Computed values

Calculations on S<sub>2</sub>SeTe<sub>2</sub>Zn<sub>5</sub> [No. 119] with PET-OMat-S+D3(BJ) (machine-learned potential) yield a formation energy from the elements of -0.60 eV per atom. With DFT (PBEsol), we obtain for CdMgP<sub>4</sub>Si<sub>2</sub> [No. 82] ((001) plane strained biaxially by +1.2%) (remark: without LO-TO splitting) a highest-frequency Γ mode without LO–TO splitting of 475 cm-1. With DFT (PBEsol), we obtain for L21 Co<sub>2</sub>MnSi a DOS within ~0.2 eV of E<sub>F</sub> of 0.305 states/eV per atom, a ⟨v<sub>F</sub>⟩ of 5.076 10⁵ m/s, a spin polarization near E<sub>F</sub> of 98.38 % and a highest spin magnetic moment among all atomic sites of 2.912 μB. In experiments on it, the ordered moment is 3.57 μB (Heusler, for Mn). With r2SCAN meta-GGA, we obtain for CdO<sub>6</sub>PbY<sub>2</sub> [No. 146] a formation energy from the elements of -2.47 eV per atom.